Simulation summary

transition-state theory on r²SCAN+rVV10 gives tetrakis(dimethylamido)hafnium adsorbed on a full inhibitor layer of 3-hexyne (bound by hexyne → C6H9* + ½ H2; 2.8 per nm²), less one molecule per cell, on clean TiN (100) facet (simulation cell cross-section 1.78 nm²) (remark: not checked against measurements; its electronic state is in doubt; with estimated vibrations) an Arrhenius activation energy of molecular desorption at 250 °C of 0.94 eV, a log10(A_des / s⁻¹) for molecular desorption at 250 °C of 19.1, a log10 of the rate constant for non-dissociative desorption in s⁻¹ at 150 °C of 7.9, a log10 of the rate constant for non-dissociative desorption in s⁻¹ at 250 °C of 10.1 and a log10 of the rate constant for non-dissociative desorption in s⁻¹ at 350 °C of 11.5.
r²SCAN ΔSCF on r²SCAN+rVV10 geometries gives an O atom (bonded to C and Al, and to Si of the surface) of intact adsorbed AlMe2(OiPr) on dried a-SiO2 with strained, exposed Si atoms and 1.4 free OH groups per nm² (adsorbate coverage of 0.69 per nm²) (remark: not checked against measurements; one small patch, and a learned potential made the glass; the surface is metastable, as it has a lower form; at best metastable, as a reacted form is lower) an O 1s core-level shift with respect to O bound to C and Al in gaseous dimethylaluminum isopropoxide of 2.05 eV, an initial-state part of the O 1s shift (relative to O bonded to C and Al in gaseous AlMe2(OiPr)) of 2.83 eV and a final-state (screening) part of the O 1s shift (relative to O bonded to C and Al in gaseous AlMe2(OiPr)) of -0.78 eV.
RPBE//r²SCAN+rVV10 gives the etch step (*Ge)(*GeH)(*Si)Si(OH) + HBr(g) → (*Ge)(*GeH)(*Si)SiBr + H2O(g) (HBr replacing OH) on slab of Si0.5Ge0.5(100) with OH and H bonded to the Si and Ge atoms of each dimer, respectively, on alternating sides of the row (reactant geometry at Si: r(Si–O) = 1.66, r(Si–Si) = 2.36, r(Si–Ge) = 2.40 and 2.47 Å, scissile bond 1.66 Å, A_cell = 1.22 nm²) (remark: not checked against measurements; one random arrangement of the alloy) a reactant adsorption energy (negative if bound) of -0.12 eV, an E_rxn (non-interacting products minus non-interacting reactants) of -0.29 eV, a ΔE_rxn from isolated reactants to adsorbed products (before desorption) of -0.15 eV and a desorption energy of the gas-phase product of -0.14 eV.
PBE0-D3(BJ)/SMD//B3LYP-D4 with 12 explicit outer waters predicts that the aqueous equilibrium C6H20N4²⁺ ⇌ C6H19N4⁺ + H⁺ (ligand, in any protonation state: triethylenetetramine) (remark: the method's mean absolute error on like measurements is 1.6 log units) has a pKa (25 °C) of 6.2.